Within GGA-PBE, TmIr₂PtB in P4/mmm is found to have a density of 16.65 g/cm³ and a states at Fermi level of 0.07 per eV per atom.